* amorphous InGaO_x (In/Ga = 3/1), In atom (bonded to 5 O at 2.07 to 2.21 Å), defect-free quenched configuration #8: HSE06 on r²SCAN geometries (remark: such values missed their lab check, which had only other elements; a learned potential made the glass) quadrupole coupling C_Q of ¹¹⁵In 226 MHz
* amorphous In2O3, In atom (bonded to 5 O; 3.96 Å from the defect) at an O vacancy holding one H (charge -1; as H on metal; the missing O was bonded to 4 In; nearest metals In at 1.9 Å, In at 2.2 Å, In at 2.4 Å, In at 2.4 Å and In at 3.4 Å): DFT-r2SCAN (remark: such values missed their lab check, which had only other elements; a learned potential made the glass; it may ionize in a larger cell; metals trap two of the electrons, and in HSE06 such forms are almost never as stable as charge +1; includes a lasting rearrangement of the glass) quadrupole coupling C_Q of ¹¹⁵In -252 MHz, field-gradient asymmetry η 0.55
* amorphous In-Ga-Zn oxide (In:Ga:Zn = 10:1:1), In atom (bonded to 6 O at 2.07 to 2.48 Å) (the higher in coupling of 2 such), defect-free, quenched sample 6: HSE06 on r²SCAN geometries (remark: such values missed their lab check, which had only other elements; a learned potential made the glass; the sign means little, as η is near 1) quadrupole coupling C_Q of ¹¹⁵In 205 MHz
* In-Ga-Zn oxide (amorphous, 5:1:6 metal atomic ratio), In atom (bonded to 5 O at 2.07 to 2.28 Å), defect-free quenched configuration #6: DFT-r2SCAN (remark: such values missed their lab check, which had only other elements; a learned potential made the glass) quadrupole coupling C_Q of ¹¹⁵In 284 MHz, field-gradient asymmetry η 0.87
* amorphous In-Ga-Zn oxide (In:Ga:Zn = 3:2:1), In atom (bonded to 6 O; 3.97 Å from the defect) at an O vacancy (charge 0; the missing O was bonded to 2 In, 1 Ga and 1 Zn; nearest metals Zn at 1.5 Å, Ga at 1.7 Å, In at 2.2 Å, In at 2.7 Å and In at 3.2 Å): HSE06 on r²SCAN geometries (remark: such values missed their lab check, which had only other elements; a learned potential made the glass) quadrupole coupling C_Q of ¹¹⁵In -171 MHz
* In-Ga-Zn oxide (amorphous, 2:3:1 metal atomic ratio), In atom (bonded to 6 O; 3.86 Å from the defect) at interstitial H (charge +1; as a hydroxyl; nearest metals In at 2.5 Å, In at 2.6 Å, In at 2.8 Å, In at 2.9 Å and Ga at 3.1 Å): LAK on r²SCAN geometries (remark: such values missed their lab check, which had only other elements; a learned potential made the glass) quadrupole coupling C_Q of ¹¹⁵In 223 MHz
* amorphous InZnO_x (In/Zn = 5/1), In atom (bonded to 5 O; 2.61 Å from the defect) at interstitial H (charge +1; as a hydroxyl; nearest metals In at 2.6 Å, In at 2.6 Å, In at 2.6 Å, In at 2.8 Å and In at 3.4 Å): LAK on r²SCAN geometries (remark: such values missed their lab check, which had only other elements; a learned potential made the glass) quadrupole coupling C_Q of ¹¹⁵In 167 MHz
* amorphous In-Zn oxide (In:Zn = 1:5), In atom (with a share of the trapped electrons; neighbours O at 2.06, 2.15 and 2.33 Å; nearest metal Zn at 2.61 Å; 5.18 Å from the defect) at interstitial H (charge -1; as a hydroxyl; nearest metals Zn at 2.3 Å, Zn at 2.3 Å, Zn at 2.5 Å, Zn at 2.5 Å and In at 2.6 Å): HSE06 on r²SCAN geometries (remark: such values missed their lab check, which had only other elements; a learned potential made the glass; it may ionize in a larger cell; metals trap two of the electrons, and in HSE06 such forms are almost never as stable as charge +1) quadrupole coupling C_Q of ¹¹⁵In -400 MHz, field-gradient asymmetry η 0.55
* amorphous In-Ga-Zn oxide (In:Ga:Zn = 4:1:1), In atom (bonded to 6 O; 3.65 Å from the defect) at an O vacancy (charge +2; the missing O was bonded to 3 In; nearest metals In at 2.3 Å, In at 2.4 Å, In at 2.8 Å, In at 3.6 Å and In at 3.6 Å): LAK on r²SCAN geometries (remark: such values missed their lab check, which had only other elements; a learned potential made the glass; includes a lasting rearrangement of the glass) quadrupole coupling C_Q of ¹¹⁵In 132 MHz
* In-Ga-Zn oxide (amorphous, 2:1:1 metal atomic ratio), In atom (bonded to 5 O; 2.97 Å from the defect) at an O vacancy with one H 2.2 Å away (charge -1; as H on metal; the missing O was bonded to 1 In and 2 Ga; the metals nearest to the vacant site are Ga at 1.0 Å, Ga at 1.8 Å, In at 2.7 Å, In at 3.0 Å and Zn at 3.4 Å): HSE06 on r²SCAN geometries (remark: such values missed their lab check, which had only other elements; a learned potential made the glass; metals trap two of the electrons, and in HSE06 such forms are almost never as stable as charge +1) quadrupole coupling C_Q of ¹¹⁵In 191 MHz
* amorphous InGaO_x (In/Ga = 2/1), In atom (bonded to 5 O; 3.57 Å from the defect) at an O vacancy holding one H (charge +1; as H on metal; the missing O was bonded to 2 In and 1 Ga; nearest metals Ga at 2.0 Å, In at 2.1 Å, In at 2.2 Å, In at 3.4 Å and In at 3.6 Å): DFT-r2SCAN (remark: such values missed their lab check, which had only other elements; a learned potential made the glass; includes a lasting rearrangement of the glass) quadrupole coupling C_Q of ¹¹⁵In -273 MHz, field-gradient asymmetry η 0.87
* amorphous In-Zn oxide (In:Zn = 1:2), In atom (bonded to 6 O at 2.12 to 2.22 Å), defect-free, quenched sample 7: DFT-r2SCAN (remark: such values missed their lab check, which had only other elements; a learned potential made the glass) quadrupole coupling C_Q of ¹¹⁵In -166 MHz, field-gradient asymmetry η 0.31
* In-Ga-Zn oxide (amorphous, 3:1:1 metal atomic ratio), In atom (bonded to 4 O; to 5 O without the defect; 2.25 Å from the defect) at an O vacancy with one H 2.7 Å away (charge -1; as H on metal; the missing O was bonded to 4 In; the metals nearest to the vacant site are In at 1.9 Å, In at 2.3 Å, In at 2.6 Å, In at 2.7 Å and In at 2.8 Å): HSE06 on r²SCAN geometries (remark: such values missed their lab check, which had only other elements; a learned potential made the glass; it may ionize in a larger cell; metals trap two of the electrons, and in HSE06 such forms are almost never as stable as charge +1) quadrupole coupling C_Q of ¹¹⁵In -377 MHz
* amorphous InGaO_x (In/Ga = 1/1), In atom (bonded to 6 O at 2.06 to 2.49 Å), defect-free quenched configuration #7: HSE06 on r²SCAN geometries (remark: such values missed their lab check, which had only other elements; a learned potential made the glass) quadrupole coupling C_Q of ¹¹⁵In 358 MHz
* amorphous InZnO_x (In/Zn = 1/1), In atom (bonded to 5 O; 3.90 Å from the defect) at an O vacancy holding one H (charge +1; as H on metal; the missing O was bonded to 1 In and 3 Zn; nearest metals In at 1.8 Å, Zn at 2.1 Å, Zn at 2.3 Å, Zn at 3.1 Å and Zn at 3.3 Å): HSE06 on r²SCAN geometries (remark: such values missed their lab check, which had only other elements; a learned potential made the glass; includes a lasting rearrangement of the glass; the sign means little, as η is near 1) quadrupole coupling C_Q of ¹¹⁵In -310 MHz
* In-Ga-Zn oxide (amorphous, 2:1:3 metal atomic ratio), In atom (bonded to 6 O; 2.52 Å from the defect) at interstitial H (charge +1; as a hydroxyl; nearest metals Zn at 2.4 Å, Zn at 2.5 Å, In at 2.5 Å, Ga at 2.7 Å and In at 2.7 Å): LAK on r²SCAN geometries (remark: such values missed their lab check, which had only other elements; a learned potential made the glass; includes a lasting rearrangement of the glass) quadrupole coupling C_Q of ¹¹⁵In 74 MHz
* amorphous InZnO_x (In/Zn = 2/1), In atom (bonded to 6 O at 2.11 to 2.33 Å), defect-free quenched configuration #4: DFT-r2SCAN (remark: such values missed their lab check, which had only other elements; a learned potential made the glass) quadrupole coupling C_Q of ¹¹⁵In 84 MHz, field-gradient asymmetry η 0.18
* amorphous InGaO_x (In/Ga = 1/5), In atom (with a share of the trapped electrons; neighbours O at 2.11, 2.18, 2.22 and 2.47 Å; nearest metal Ga at 2.68 Å; 3.66 Å from the defect) at interstitial H (charge -1; as a hydroxyl; nearest metals Ga at 2.2 Å, Ga at 2.3 Å, Ga at 2.3 Å, Ga at 2.6 Å and Ga at 2.7 Å): DFT-r2SCAN (remark: such values missed their lab check, which had only other elements; a learned potential made the glass; metals trap two of the electrons, and in HSE06 such forms are almost never as stable as charge +1; includes a lasting rearrangement of the glass) quadrupole coupling C_Q of ¹¹⁵In -273 MHz, field-gradient asymmetry η 0.64
* In-Ga-Zn oxide (amorphous, 1:4:1 metal atomic ratio), In atom (with a share of the trapped electrons; neighbours O at 2.09, 2.14, 2.31 and 2.47 Å; nearest metal Ga at 2.91 Å; 2.96 Å from the defect) at interstitial H (charge -1; as a hydroxyl; nearest metals Ga at 2.4 Å, In at 2.4 Å, Ga at 2.5 Å, Zn at 2.6 Å and Ga at 2.7 Å): HSE06 on r²SCAN geometries (remark: such values missed their lab check, which had only other elements; a learned potential made the glass; metals trap two of the electrons, and in HSE06 such forms are almost never as stable as charge +1) quadrupole coupling C_Q of ¹¹⁵In 245 MHz, field-gradient asymmetry η 0.41
* low-density non-crystalline InGaZnO4 (mass density 5.53 g/cm³), In atom (bonded to 5 O; 3.90 Å from the defect) at interstitial H (charge -1; as H on metal; nearest metals Ga at 1.5 Å, Ga at 2.7 Å, Ga at 2.8 Å, Ga at 3.2 Å and Zn at 3.3 Å): LAK on r²SCAN geometries (remark: such values missed their lab check, which had only other elements; a learned potential made the glass; usually not the lowest form at this charge; includes a lasting rearrangement of the glass) quadrupole coupling C_Q of ¹¹⁵In 283 MHz
* In-Ga-Zn oxide (amorphous, 3:1:2 metal atomic ratio), In atom (bonded to 6 O; 3.25 Å from the defect) at interstitial H (charge -1; as H on metal; nearest metals Zn at 1.7 Å, In at 1.9 Å, In at 2.2 Å, In at 2.8 Å and In at 3.2 Å): LAK on r²SCAN geometries (remark: such values missed their lab check, which had only other elements; a learned potential made the glass; usually not the lowest form at this charge) quadrupole coupling C_Q of ¹¹⁵In 200 MHz